Simulation summary

Formula	Symmetry	Functional	Remark	Result
P63mc MoN(10-10) on P42/nmc HfO2(001)	-	r2SCAN+rVV10 with HSE06 band edges	this method failed a lab check: a barrier's change between two metals on one substrate	φBn 1.92 eV; φBp 4.39 eV
tetragonal HfO2(100)/loellingite FeAs2(010) interface, fit 2	-	r2SCAN+rVV10 with HSE06 band edges	-	valence-band offset (HfO2 minus FeAs2) -3.22 eV; conduction-band offset (HfO2 minus FeAs2) 1.76 eV
junction between AlGaSb (Al fraction 0.0625) and GaSb, pseudomorphic on GaSb(001)	-	HSE06 with spin–orbit coupling	-	conduction-band offset (GaSb minus Al0.0625Ga0.9375Sb) -0.0187 eV; valence-band offset (Al0.0625Ga0.9375Sb minus GaSb) -0.0320 eV; computed energy gap of Al0.0625Ga0.9375Sb 0.640 eV; computed energy gap of GaSb 0.589 eV
monolayer SnO/TaC(100)	-	r2SCAN+rVV10	-	rigid work of separation 0.715 J/m^2; monolayer–substrate separation 2.98 Å; work function Φ of the contact 3.62 eV; sheet-induced vacuum level shift -0.179 eV
tetragonal PrSF(001)/monoclinic As2Te3(100) interface	-	r2SCAN+rVV10 with HSE06 band edges	4f levels left out	valence-band offset (PrSF minus As2Te3) -1.70 eV; conduction-band offset (PrSF minus As2Te3) -0.288 eV
La3Pb	Pm-3m	r²SCAN	-	incompressibility 40 GPa
monoclinic ZrO2(11-1) with a tetragonal Ag2BaGeS4(001) overlayer	-	r2SCAN+rVV10	-	interfacial work of separation 0.534 J/m^2; shortest film–substrate distance 2.34 Å; interface dipole potential 0.0359 eV
monolayer WSe2/Rh(110)	-	r2SCAN+rVV10 with HSE06 band edges	this method failed a lab check: a barrier's change between two contacts, against spectra	φBn 0.913 eV; φBp 0.836 eV
Fm-3m HoS(100) on R3m NiS(11-20)	-	r2SCAN+rVV10	-	interfacial work of separation 2.20 J/m^2; shortest film–substrate distance 2.56 Å; work function of HoS minus that of NiS -3.11 eV
P4/mbm YB4(110) on P4/nmm PrSF(001)	-	r2SCAN+rVV10 with HSE06 band edges	this method failed a lab check: a barrier's change between two metals on one substrate; 4f levels left out	φBn -0.195 eV; φBp 2.27 eV
hexagonal Hf2S(10-12) with a bcc Nb(100) overlayer	-	r2SCAN+rVV10	-	interfacial work of separation 4.21 J/m^2; shortest film–substrate distance 2.71 Å; work function of Nb minus that of Hf2S -0.363 eV
P63/mmc Tb(10-10) on P-4m2 Ga2AsP(001) [zincblende (100)]	-	r2SCAN+rVV10	this method failed a lab check: work of separation	interfacial work of separation 2.88 J/m^2
junction between Sr0.5Ca0.5ZrO3 and SrZrO3, pseudomorphic on PrScO3(001)	-	a dielectric-dependent hybrid with spin–orbit coupling	-	valence-band offset (Sr0.5Ca0.5ZrO3 minus SrZrO3) -0.0275 eV; computed energy gap of Sr0.5Ca0.5ZrO3 6.00 eV; computed energy gap of SrZrO3 5.88 eV
hexagonal MoTe2(0001) with an orthorhombic LaRh(010) overlayer	-	r2SCAN+rVV10	-	shortest film–substrate distance 2.69 Å; interface dipole potential -1.50 eV
cubic TiPtSn(110) with a bcc Na(110) overlayer	-	r2SCAN+rVV10	this method failed a lab check: work of separation	interfacial work of separation 1.48 J/m^2
orthorhombic LaFeO3(110) covered by tetragonal NbPd3(112)	-	r2SCAN+rVV10 with HSE06 band edges	this method failed a lab check: a barrier's change between two metals on one substrate	φBn 1.44 eV; φBp 2.22 eV
cubic Nb3Pt(110) with an orthorhombic W2C(010) overlayer	-	r2SCAN+rVV10	-	interfacial work of separation 5.28 J/m^2; shortest film–substrate distance 2.13 Å
tetragonal Cu2ZnGeS4(001) with a cubic SrPd2(100) overlayer	-	r2SCAN+rVV10	this method failed a lab check: work of separation	interfacial work of separation 1.73 J/m^2
Cmcm CrB(010) on P6422 TaSi2(0001), fit 2	-	r2SCAN+rVV10	-	interfacial work of separation 5.04 J/m^2; shortest film–substrate distance 2.31 Å; work function of CrB minus that of TaSi2 0.0691 eV
Co/Pb interface	-	r²SCAN	-	interface energy 1.01 J/m^2; W_sep 1.70 J/m^2
CuAu(101) on top of zircon-type HfSiO4(100)	-	r2SCAN+rVV10 with HSE06 band edges	-	φBn 2.73 eV
junction between AlGaN (Al fraction 0.1875) and AlGaN (Al fraction 0.75), pseudomorphic on Al0.1875Ga0.8125N(10−10)	-	HSE06 with spin–orbit coupling	this method failed a lab check: barrier for holes	valence-band offset (Al0.1875Ga0.8125N minus Al0.75Ga0.25N) 0.429 eV
cubic AlAs(110) with a tetragonal Pt3Ge(112) overlayer	-	r2SCAN+rVV10	-	shortest film–substrate distance 2.38 Å; interface dipole potential 0.628 eV
Fm-3m Al(110) on I4122 CdAs2(100), fit 3	-	r2SCAN+rVV10	this method failed a lab check: work of separation	interfacial work of separation 1.02 J/m^2
hexagonal BeO(10-10) covered by orthorhombic NiGe(011)	-	r2SCAN+rVV10 with HSE06 band edges	this method failed a lab check: a barrier's change between two metals on one substrate	φBn 5.20 eV; φBp 4.40 eV
X1-La2SiO5(10-1) covered by orthorhombic RuB2(001)	-	r2SCAN+rVV10 with HSE06 band edges	this method failed a lab check: a barrier's change between two metals on one substrate	φBn 2.32 eV; φBp 3.92 eV
P63/mmc Ti2AlN(0001) on Pbcn FeAl3Si2(001)	-	r2SCAN+rVV10	-	interfacial work of separation 4.08 J/m^2; shortest film–substrate distance 2.53 Å; work function of Ti2AlN minus that of FeAl3Si2 0.229 eV
P63/mmc Co(0001) on Fm-3m Cu(100), fit 3	-	r2SCAN+rVV10	-	interfacial work of separation 3.59 J/m^2; shortest film–substrate distance 2.37 Å; work function of Co minus that of Cu 0.455 eV
hexagonal BaAg5(10-10) with a hexagonal Sr(0001) overlayer	-	r2SCAN+rVV10	-	interfacial work of separation 1.64 J/m^2; shortest film–substrate distance 3.14 Å; work function of Sr minus that of BaAg5 -1.26 eV
P42/n Hf3Ge(110) on C2/c PrNbO4(010)	-	r2SCAN+rVV10	this method failed a lab check: work of separation	interfacial work of separation 2.26 J/m^2
vertical MoSi2N4/MoSTe heterostructure of monolayers	-	r2SCAN+rVV10 with HSE06 band edges	-	conduction-band offset (MoSi2N4 minus MoSTe) -0.382 eV
orthorhombic Ba5Sb4(001) with a tetragonal MoSi2(001) overlayer	-	r2SCAN+rVV10	-	shortest film–substrate distance 2.72 Å; interface dipole potential 2.37 eV